DFT results

We ran r²SCAN+D3(BJ) on KBrF₂ in P6₃/mmc and found that its hole effective mass (harmonic mean over directions) is 2.173 m0. When PbZrF6 in Fm-3m is calculated with DFT (PBEsol), the hole effective mass (harmonic mean over directions) is 0.672 m0, the G_H is 17.19 GPa, the Young's modulus (Voigt–Reuss–Hill average) is 46.55 GPa, the C11 is 132.5 GPa and the C12 is 13.49 GPa. When KAgBr₂ in P4/nmm is calculated with mBEEF, the hole effective mass (harmonic mean over directions) is 1.140 m0. When CaPtH₄ in Immm is calculated with OFR2, the hole effective mass (harmonic mean over directions) is 0.508 m0.